Calculated properties

formula	space group	method	calculated electronic band gap [eV]
Sr2Ca2SbBiO	I4mm	hybrid DFT (HSE06)	1.41